First-principles data

According to transition-state theory on optB88-vdW//r²SCAN+rVV10 (no better than guessing on published processes), the initial uptake of methoxo(methyl)bis(methylcyclopentadienyl)hafnium with no inhibitor on TiN(111) bearing a full monolayer of O on the next N sites, one third of them capped with H, vs. amorphous SiO2 at 4.1 OH/nm² (10 Pa precursor partial pressure) (remark: r2SCAN+rVV10 missed its lab check on sticking probabilities; first steps on ideal surfaces, not a film's selectivity; one patch of a glass that a learned potential made; the reference surface relaxed to a lower form; the slab has a lower form; this approach missed its lab check on selectivity; uptake on oxidised TiN may be too low) has a log10 of the uptake rate on oxidised TiN over that on SiO2 (150 °C) of -2.7, a log10 of the uptake rate on oxidised TiN over that on SiO2 (250 °C) of -3.7 and a log10 of the uptake rate on oxidised TiN over that on SiO2 (350 °C) of -4.2.